Calculated properties

The (100) surface of Co2ZrSi2 (I4/mmm) (9.3 Å film) was studied in DFT-PBE, where its surface energy σ equals 2.7 J m-2.
Within PET-OMat-S (machine-learned potential), the (100) surface plane of TiAl3-type InPd<sub>3</sub> (I4/mmm) (8.2 Å film) is found to have a surface energy σ of 1.3 J m-2.
Within DFT-PBEsol, the (110) surface plane of CNNbTi (P4/mmm) (8.8 Å film) (remark: doubtful: it includes the strain energy of another functional's geometry) is found to have a surface energy σ of 1.6 J m-2.
The (110) surface plane of B2 AlSc (16.6 Å film) was studied in DFT (r2SCAN) (remark: doubtful: it includes the strain energy of another functional's geometry), where its surface energy σ equals 1.4 J m-2.
Within MEAM (force field), the (111) surface plane of L12-ordered Fe<sub>3</sub>Pt (6.4 Å film) is found to have a surface energy σ of 2.3 J m-2.
The (001) surface of rock-salt ScN (Fm-3m) (11.2 Å film) was studied in DFT-PBEsol, where its surface energy σ equals 1.3 J m-2.
Within DFT-PBEsol, the (010) surface of TiNbGe2 (Cmmm) (7.0 Å film) is found to have a surface energy σ of 1.3 J m-2.
The (11-20) surface plane of carborundum (R-3m) (4.6 Å film) was studied in DFT-PBE, where its surface energy σ equals 2.2 J m-2. As measured, SiC (hexagonal, P63mc) has a mean surface energy of 3 J/m².
The (11-20) surface plane of GeHg<sub>2</sub>Li<sub>4</sub>Mg (R3m) (9.1 Å film) was studied in vdW-DF (remark: doubtful: it includes the strain energy of another functional's geometry), where its surface energy σ equals 0.7 J m-2.
Within DFT (LDA), the (110) surface plane of AlCuGa (F-43m) (12.2 Å film) (remark: doubtful: it includes the strain energy of another functional's geometry) is found to have a surface energy σ of 1.4 J m-2.
The (110) surface plane of Mo<sub>2</sub>TaW (Fm-3m) (9.1 Å film) was studied in PW91 (remark: doubtful: it includes the strain energy of another functional's geometry), where its surface energy σ equals 2.9 J m-2.
Within SevenNet-l3i5+D3(BJ) (machine-learned potential), the (100) surface of tetragonal YOCl (P4/nmm) (5.9 Å film) is found to have a surface energy σ of 1.0 J m-2.
The (100) surface of CaSrO4 (I422) (7.3 Å film) was studied in DFT-PBE (remark: doubtful: it includes the strain energy of another functional's geometry), where its surface energy σ equals 0.9 J m-2.
The (101) surface plane of silver monoxide (P4<sub>2</sub>/mmc) (8.3 Å film) was studied in SevenNet-l3i5 (machine-learned potential), where its surface energy σ equals 0.4 J m-2.
The (110) surface plane of CuAu-type NiPt (3.8 Å film) was studied in WC (remark: doubtful: it includes the strain energy of another functional's geometry), where its surface energy σ equals 2.6 J m-2.
The (010) surface plane of ordered Sc<sub>0.6</sub>In<sub>0.2</sub>Al<sub>0.2</sub>N (Imm2) (6.7 Å film) was studied in DFT (r2SCAN), where its surface energy σ equals 1.2 J m-2.
Within DFT-PBEsol, the (010) surface plane of InN<sub>3</sub>Sc<sub>2</sub> (Immm) (9.1 Å film) is found to have a surface energy σ of 1.1 J m-2.
The (11-20) surface of wurtzite GaAs (P63mc) (8.0 Å film) was studied in MACE-MPA-0 (machine-learned potential), where its surface energy σ equals 0.5 J m-2. Experimentally, GaAs (zinc-blende, F-43m) has a surface energy of 0.86 J/m² ((110) face).
Within DFT-PBE, the (11-20) surface plane of NiRu<sub>2</sub> (P-3m1) (6.6 Å film) (remark: doubtful: it includes the strain energy of another functional's geometry) is found to have a surface energy σ of 2.5 J m-2.
The (111) surface plane of AgW<sub>3</sub> (Pm-3m) (9.2 Å film) was studied in BLYP (remark: doubtful: it includes the strain energy of another functional's geometry), where its surface energy σ equals 1.8 J m-2.
Within EAM (force field), the (110) surface plane of AgNi (Pm-3m) (17.0 Å film) is found to have a surface energy σ of 1.0 J m-2.
The (100) surface of BaPtSi3 (I4mm) (4.4 Å film) was studied in SevenNet-l3i5 (machine-learned potential), where its surface energy σ equals 0.6 J m-2.
Within DFT-PBEsol, the (10-11) surface plane of As<sub>2</sub>Cd<sub>2</sub>Sr (P-3m1) (6.8 Å film) is found to have a surface energy σ of 0.4 J m-2.
The (11-20) surface of wurtzite MgO (P63mc) (9.9 Å film) was studied in DFT-PBE, where its surface energy σ equals 1.3 J m-2. In the lab, MgO (Fm-3m) shows a mean surface energy of 1 J/m² (298 K, in vacuum).
Within DFT-PBE, the (0001) surface plane of rhombohedral yttrium oxide fluoride (R-3m) (6.3 Å film) is found to have a surface energy σ of 1.0 J m-2.
The (10-10) surface plane of C<sub>2</sub>CrMo (P-3m1) (9.7 Å film) was studied in revPBE (remark: doubtful: it includes the strain energy of another functional's geometry), where its surface energy σ equals 2.0 J m-2.
The (11-20) surface plane of ordered Cd<sub>0.5</sub>Mg<sub>0.5</sub>S<sub>0.5</sub>Se<sub>0.5</sub> (R3m) (4.2 Å film) was studied in SevenNet-l3i5+D3(BJ) (machine-learned potential), where its surface energy σ equals 0.5 J m-2.
Within MACE-MPA-0 (machine-learned potential), the (100) surface of FeCl2 (P42/mnm) (5.9 Å film) (remark: not the ground state) is found to have a surface energy σ of 0.0 J m-2.
The (11-20) surface plane of BiSeTeTl (R3m) (8.7 Å film) was studied in DFT (LDA), where its surface energy σ equals 0.4 J m-2.
The (100) surface of PtNiSi2 (Pmn21) (3.5 Å film) was studied in DFT-PBEsol (remark: doubtful: it includes the strain energy of another functional's geometry), where its surface energy σ equals 1.8 J m-2.
The (11-20) surface of GaAlNAs (P3m1) (3.5 Å film) was studied in DFT (LDA) (remark: doubtful: it includes the strain energy of another functional's geometry), where its surface energy σ equals 0.3 J m-2.
The (100) surface plane of CuMgSe<sub>2</sub> (Pmn2<sub>1</sub>) (6.0 Å film) was studied in DFT (LDA) (remark: doubtful: it includes the strain energy of another functional's geometry), where its surface energy σ equals 0.5 J m-2.